DFT results

Formula & Symmetry & Theory & Average electron effective mass [m₀] \\
\hline
Fe₂OF₃ & No. 63 & r2SCAN+U & 4.90 \\
terbium indium sulfide Tb₃In₅S₁₂ & No. 11 & r2SCAN meta-GGA & 0.85 \\
C₁₂H₃₂Se₂Si₄ & No. 2 & r2SCAN+rVV10 & 1.40 \\
Cs₂AsBr₅ & No. 107 & r2SCAN+rVV10 & 0.81 \\
CaLa2Te4 & I-42d & r2SCAN+rVV10 & 0.60 \\
tetradymite-type Bi₂TeSe₂ & - & HSE06 + SOC & 0.09 \\
calcium cerium thorium nitride Ca₃Ce₂ThN₆ & No. 12 & r2SCAN meta-GGA & 17.00 \\
rubidium lithium arsenide RbLi₂As & No. 59 & r2SCAN+rVV10 & 0.27 \\
erbium yttrium copper oxide ErYCu₂O₄ & No. 164 & r2SCAN meta-GGA & 0.81 \\
Rb3PuNb2O8 & P-3m1 & r2SCAN meta-GGA & 5.00 \\
Ba2HoSbO6 & Fm-3m & r2SCAN meta-GGA & 0.41 \\
rubidium copper silver phosphide Rb₄CuAgP₂ & No. 12 & r2SCAN+rVV10 & 0.45 \\
silver magnesium ruthenium oxide Ag₃Mg₂RuO₆ & No. 12 & r2SCAN meta-GGA & 2.20 \\
Li₂FeCl₄ (dilithium iron tetrachloride) & No. 65 & r2SCAN+U & 20.00 \\
Tl₂CuPSe₄ & No. 82 & r2SCAN+rVV10 & 0.47 \\
KCdAuS2 & P2/c & r2SCAN+rVV10 & 0.45 \\
strontium rhodium oxide Sr₄RhO₆ & No. 167 & r2SCAN meta-GGA & 5.40 \\
BiMn2O6 & P-31m & r2SCAN+U & 2.30 \\
BaGaO(BO₃) & No. 56 & r2SCAN meta-GGA & 0.53 \\
GeS₂F₁₂ & No. 58 & r2SCAN+rVV10 & 3.20 \\
thorium uranium oxide ThU₄O₁₀ & No. 5 & r2SCAN+U & 18.00 \\
C₄H₆O₂N₂ & No. 7 & r2SCAN+rVV10 & 3.50 \\
copper magnesium rhodium sulfide Cu₂MgRh₄S₈ & No. 166 & r2SCAN meta-GGA & 0.61 \\
cesium rubidium gold hydride Cs₃RbAu₂H₆ & No. 164 & r2SCAN+rVV10 & 1.30 \\
scandium osmium hydride ScOsH₅ & No. 63 & r2SCAN meta-GGA & 0.93 \\
lithium tin selenide Li₄Sn₃Se₈ & No. 166 & r2SCAN meta-GGA & 0.47 \\
C40H24S2 & P-1 & r2SCAN+rVV10 & 1.20 \\
Rb2S5 & P212121 & r2SCAN+rVV10 & 1.90 \\
MgGa2SiAs4 & I-42m & r2SCAN meta-GGA & 0.13 \\
potassium actinium bismuth sulfide K₃Ac₂BiS₆ & No. 12 & r2SCAN+rVV10 & 0.81 \\
MnCrSbF₆ & No. 15 & r2SCAN+U & 13.00 \\
strontium zirconium nitride SrZrN₂ & No. 122 & r2SCAN meta-GGA & 0.56 \\